At the r²SCAN level, the (10-11) surface of NdB3N4 [P-62c] shows a γ$_{surf}$ of 1.68 J m-2.